Ni₃Al (trinickel aluminide) (No. 221), B at a vacancy trap on the Al sublattice, nearest neighbors of B: 8 Ni; PBEsol on rescaled r²SCAN geometries (remark: not checked against measurements; run without spin, though r2SCAN would give the crystal moments); interstitial B–vacancy binding energy without zero-point correction (positive = attractive) 0.62 eV; zero-point-corrected vacancy binding energy E_bind of interstitial B (ZPE from r2SCAN, positive when binding is favorable) 0.70 eV
initially bare InP(110), after adsorbing 6.1 HCl per nm², 1.47 nm² cell; r²SCAN+rVV10 (remark: a rebuilt layer, which a real surface needn't reach); mean Bader charge before the modification, lifted surface In bonded to 2 Cl of the added atoms 0.87 e; average Bader charge after modification on lifted surface In bonded to 2 added Cl 1.37 e; average length on the unmodified surface of the back bonds to P that stay intact, for surface In later lifted and bonded to 2 added Cl 2.509 Å; mean d(In–P) of intact back bonds after modification (lifted surface In bearing 2 added Cl) 2.574 Å
HfSiO₄ (hafnium silicate) (No. 141), hydrogen at an interstitial site (Hᵢ), charge +1, atom: Hf with 8 O at 2.04 to 2.29 Å and 1 H at 2.53 Å, 2.5 Å from the defect; r²SCAN ΔSCF (remark: such values missed their lab check, which had only other elements; the frozen core may make Hf's shifts 10 to 20% too large); Hf 4f XPS chemical shift relative to the defect-free host 0.47 eV; initial-state Hf 4f binding-energy shift with respect to the pristine crystal 0.48 eV; screening contribution to the Hf 4f binding-energy shift with respect to the pristine crystal -0.01 eV
the gas-phase reaction PH2(NMe2) → PH3 + MeN=CH2; ωB97M(2)//PBE0-D3(BJ) (remark: not checked against measurements); reaction enthalpy ΔHr at T = 298 K 79.8 kJ/mol
gas-phase reaction In(iPr-amd)3 + H2O → In(OH)(iPr-amd)2 + HiPr-amd, iPr-amd: N,N'-diisopropylacetamidinato; r²SCAN-D4//PBE0-D3(BJ) (remark: not checked against measurements; the saddle lies below the separated products; the barrier from the reactants' complex may be much higher); enthalpy of activation at 298 K (one step, relative to separated reactants) -7.7 kJ/mol
CH₃NH₂* dissociation into CH₃* and NH₂* on Cu(111); optB88-vdW//rev-vdW-DF2 (remark: not checked against measurements); reaction energy at infinite separation of the adsorbed species 0.74 eV
rhenium (P63/mmc), S solute atom at an Re lattice site near the I2 SF on (0001); PBEsol on r²SCAN geometries (remark: not checked against measurements; the reference site may not be converged; a lower structure may be missing); segregation energy at the site closest to the fault plane (negative = bound) 0.263 eV; segregation energy at the lowest-energy site near the fault (negative = bound) -0.076 eV
clean ruthenium (0001) surface, reaction Hf(MeCp)2Me(OMe) → C14H19HfO* + H* (by C-H scission; Hf(MeCp)2Me(OMe) = methoxo(methyl)bis(methylcyclopentadienyl)hafnium) at a full inhibitor layer of trimethoxy(propyl)silane (bound by Si(nPr)(OMe)3 → SiC6H15O3* + ½ H2; 1.9 per nm²), lateral cell area 1.57 nm², under 10 Pa of gas; transition-state theory on rev-vdW-DF2//r²SCAN+rVV10 (remark: not checked against measurements; a product has no bond to the surface, and might desorb; assumes that the H is carried off; with estimated vibrations); log10 of the net turnover frequency in s⁻¹ at 150 °C, neglecting competing reactions -21.4; log10 of the net turnover frequency in s⁻¹ at 250 °C, neglecting competing reactions -18.2; log10 of the net turnover frequency in s⁻¹ at 350 °C, neglecting competing reactions -16.0
SiI* → I* + Si* on Co/Si-terminated CoSi(100); r²SCAN+rVV10//rev-vdW-DF2 (remark: the same calculation in rev-vdW-DF2 missed its lab check; the slab's lower magnetic state isn't used); activation energy from the adsorbed reactant 0.20 eV
the transition state of the gas-phase protolysis MoOCl4 + N2H4 → MoO(NH2NH)Cl3 + HCl, singlet path; ωB97X-D3(BJ); Mo-Cl distance (breaking bond) 2.81 Å; Mayer bond order of the breaking Mo–Cl bond 0.42; H-N distance (breaking bond) 1.34 Å; Mayer bond order of the breaking H–N bond 0.31; incipient Mo–N bond distance 2.09 Å; MBO of the forming Mo–N bond 1.36
non-crystalline In-Ga oxide of metal composition In:Ga = 1:5, Ga atom (bonded to 5 O; 3.91 Å from the defect) at interstitial H (charge -1; as a hydroxyl; nearest metals Ga at 2.4 Å, Ga at 2.4 Å, In at 2.5 Å, In at 2.6 Å and Ga at 3.0 Å); DFT (r2SCAN) (remark: not checked against measurements; a learned potential made the glass; metals trap two of the electrons, and in HSE06 such forms are almost never as stable as charge +1; without the cell's charged background, about 0.2 eV higher per unit of positive charge; with the core hole its sign may differ); ΔEB(Ga 1s, initial state) with respect to the pristine-film Ga average -0.09 eV; ΔEB(Ga 1s, initial state) with respect to the same site in the defect-free cell -0.14 eV
Li₂CuP (No. 194), cell and coordinates from the r²SCAN meta-GGA; LAK; average Fermi velocity 5.70 ×10⁵ m/s
product adduct in the gas-phase ligand-exchange reaction of MoCl₅ with AlH(CH₃)₂ to give MoHCl₄ and Al(CH₃)₂Cl, calculated as a doublet; ωB97X-D3(BJ); entropy relative to the separated reactants at 298 K and 1 bar -173.4 J/(mol K); bond length d_Cl–Al of the additional bond between the two reacting species 2.34 Å; bond order (Mayer) of the additional Cl···Al bonding interaction between the reactants 0.52; Hirshfeld partial charge summed over the first reactant's atoms -0.01 e; net spin population on the first reactant fragment 1.01
gas-phase ion-pair formation e⁻ + AsH2(OtBu) → AsH(OtBu)⁺ + H⁻ + e⁻; B2GP-PLYP-D3(BJ)//ωB97X-D3(BJ) (remark: not checked against measurements); 0 K thermochemical threshold energy 9.75 eV
interstitial Ir in amorphous Ni₆₀Nb₄₀, starting positions at the largest voids, after relaxation, mean over sites; DFT (r2SCAN) (remark: a learned potential made the glass); electrons lost by Ir at the lowest-barrier hop's transition state (Bader analysis) -1.20 e; Bader volume of Ir at the saddle point of the lowest-barrier hop 19.6 Å3; m_Ir at the transition state (TS) of the lowest-barrier hop 0.0 μB; distance from Ir to its nearest atom at the easiest hop's saddle 2.42 Å
amorphous In-Ga-Zn-O (In:Ga:Zn = 1:4:1), Ga atom (bonded to 5 O at 1.86 to 2.28 Å), quenched structure 1, no defects; LAK on r²SCAN geometries (remark: such values missed their lab check; a learned potential made the glass); ⁷¹Ga QCC (C_Q) -9.8 MHz
H adatom on hydroxylated monoclinic ZrO₂(001) with 7.5 bridging OH per nm², θ = 0.93 nm⁻²; r²SCAN+rVV10 (remark: not checked against measurements); ΔE_ads (negative means binding) -0.87 eV; E_ads (vs. ½ H₂) 1.46 eV
Sn(SiH₃) + H channel of gas-phase SnH(SiH₃) dissociation; CCSD(T)//ωB97X-D3(BJ) (remark: not checked against measurements); 0 K bond dissociation energy 2.56 eV
NH₂/NH-terminated β-Si₃N₄(0001) (6.0 NH₂ nm⁻², 6.0 NH nm⁻²), band of the antisymmetric Si-C stretch of CH3 bonded to Si (mixed with the rock of CH3 bonded to Si; skeletal bend at Si bonded to two C, Cl and N; one mode per cell) at the reacting site after the step N-H* + SiMe3Cl → N-SiMe2Cl* + CH4, 1.5 nm² supercell; HSE06-D3(BJ) (remark: not checked against measurements; the product may have lower forms); infrared band strength per cell for out-of-plane polarisation 2.6 km/mol
aqueous H₃PO₄ etch step on SiN_x (cage cluster Si₄(NH)₆, Si-N bond broken at corner Si(NH₂)-NH, other corners H-passivated), 3 extra explicit H2O, [etchant] = 1 M, direct route, no adduct; PBE0-D3(BJ)/SMD//B3LYP-D4 (remark: this method missed its lab check); ΔG of the reactant complex vs. separated reactants (25 °C) -20.2 kJ/mol; ΔG‡ relative to separated reactants (Si-O forming, Si-N breaking, 25 °C) 3.6 kJ/mol; relative Gibbs energy of the post-reaction complex (25 °C, separated reactants as zero) -144.2 kJ/mol
monoclinic HfO2 (P21/c), Sn on Hf's site next to a vacancy of O, charge -1, spin 1/2, on the O site with 3 Hf at a mean 2.08 Å, about C1 symmetry, nucleus: Hf with 6 O at 2.03 to 2.24 Å, 3.0 Å from the atom with the most spin; hybrid DFT (HSE06); integrated spin magnetization in the atom's Voronoi volume 0.128 electrons; atomic s spin population ρs (PAW sphere) 0.002 electrons; integrated p spin density inside the atomic PAW sphere 0.005 electrons; Nd↑ − Nd↓ in the atom's PAW sphere 0.079 electrons
Si₂N₂O (disilicon dinitride oxide) (No. 36), vacant oxygen site (Va_O), N↑ − N↓ equivalent to 1 μB at q = -1 and 0 μB at q = -2; HISS (remark: a lower electronic state was found; such values missed their lab check); optical ionization energy (vertical) for electron detrapping from charge -2 2.27 eV; vertical transition energy for radiative hole capture, initial charge state -2 5.16 eV
HCOOH(ads) → HCOO(ads) + H(ads) on Rh(111) at a C precoverage of 4.0 nm⁻², 1.01 nm² surface supercell; optB88-vdW//rev-vdW-DF2 (remark: the same calculation in rev-vdW-DF2 missed its lab check on clean surfaces' barriers); activation energy from the adsorbed reactant 0.68 eV; reverse activation barrier from the separately adsorbed products 0.89 eV
gaseous Si(iBu)Cl3, name: trichloro(isobutyl)silane; ωB97M-V//ωB97X-D3(BJ); C 2p contribution to the orbital from which the electron is removed in vertical ionisation 53 %; Cl 3p contribution to the orbital from which the electron is removed in vertical ionisation 32 %; H 1s contribution to the orbital from which the electron is removed in vertical ionisation 7 %; RMS radius of the orbital vacated by vertical ionization 2.3 Å